Compound	Symmetry	System	Functional	Result
cubic Ti7LuN8	Fm-3m, cubic	point defect V_N⁰	r2SCAN meta-GGA	change of the net moment by a vacancy 0.00 μB
SrY2Te4	P2/m	-	r²SCAN+rVV10	density 5.06 g/cm³; energy above competing phases 17 meV/atom; cohesive energy 4.72 eV/atom